{"compound": "anatase TiO2 with 1 Sr for Ti and 1 O vacancy in 8 formula units", "system": "lowest arrangement found, stress-free, space group P1, the ideal anatase cell's axes a ≤ b", "method": "PBEsol on r2SCAN+rVV10 geometries", "remark": "this method missed its lab check; the anatase cell is probably only metastable; the anatase cell is partly reconstructed", "optical dielectric constant ε_opt (E ∥ a)": 5.78, "electronic dielectric constant ε∞ along b": 5.20, "c-axis electronic dielectric constant": 5.51}
{"compound": "perovskite SrTiO3 with 1 Ti vacancy and 2 O vacancies in 8 formula units", "system": "lowest arrangement found, stress-free, space group P1, pseudocubic axes a ≤ b ≤ c", "method": "DFT (PBEsol)", "remark": "the same calculation in PBEsol on the r2SCAN+rVV10 structure missed its lab check", "optical dielectric constant ε_opt (E ∥ a)": 5.38, "electronic dielectric constant ε∞ along b": 5.37, "c-axis electronic dielectric constant": 5.31}
{"compound": "perovskite-type LaAlO3", "system": "(111) epilayer with -2% biaxial strain, sp. gr. C2/m, pseudocubic a ≤ b ≤ c", "method": "r2SCAN+rVV10", "remark": "not checked against measurements; its symmetry isn't settled; from finite fields, so perhaps 2-3% low", "optical dielectric constant ε_opt (E ∥ a)": 4.39, "electronic dielectric constant ε∞ along b": 4.42, "c-axis electronic dielectric constant": 4.43}
{"compound": "rock-salt MgO", "system": "(001) film clamped to the lattice of VN, space group I4/mmm, pseudocubic axes a ≤ b", "method": "DFT-LDA", "remark": "the same calculation in PBEsol on the r2SCAN+rVV10 structure missed its lab check", "optical dielectric constant ε_opt (E ∥ a)": 3.03, "electronic dielectric constant ε∞ along b": 3.03, "c-axis electronic dielectric constant": 3.14}
{"compound": "perovskite CaTiO3 supercell of 8 formula units with 2 Ti replaced by Sc and 1 O removed", "system": "most stable configuration found, fully relaxed, P1 symmetry, pseudocubic a ≤ b ≤ c", "method": "PBEsol on r2SCAN+rVV10 geometries", "remark": "this method missed its lab check", "optical dielectric constant ε_opt (E ∥ a)": 5.34, "electronic dielectric constant ε∞ along b": 5.35, "c-axis electronic dielectric constant": 5.09}
{"compound": "perovskite-type BaTiO3", "system": "(111) epilayer with -2% biaxial strain, sp. gr. R3m, pseudocubic a ≤ b ≤ c", "method": "DFT-LDA", "remark": "the same calculation in PBEsol on the r2SCAN+rVV10 structure missed its lab check", "optical dielectric constant ε_opt (E ∥ a)": 6.52, "electronic dielectric constant ε∞ along b": 6.52, "c-axis electronic dielectric constant": 6.53}
{"compound": "a (110) superlattice of rutile TiO2 and HfO2", "system": "2 and 1 cation planes in turn, stress-free, space group P-1, the ideal rutile cell's axes a ≤ b", "method": "DFT-LDA", "remark": "the same calculation in PBEsol on the r2SCAN+rVV10 structure missed its lab check; the rutile cell can't hold a distortion that may lower it", "optical dielectric constant ε_opt (E ∥ a)": 5.91, "electronic dielectric constant ε∞ along b": 5.87, "c-axis electronic dielectric constant": 7.02}
{"compound": "perovskite SrTiO3 with 1 Ba for Sr in 4 formula units", "system": "(001) film at 0% biaxial strain, space group Pm, pseudocubic axes a ≤ b", "method": "DFT (PBEsol)", "remark": "the same calculation in PBEsol on the r2SCAN+rVV10 structure missed its lab check; for one orientation of the dopants", "optical dielectric constant ε_opt (E ∥ a)": 6.14, "electronic dielectric constant ε∞ along b": 6.14, "c-axis electronic dielectric constant": 6.19}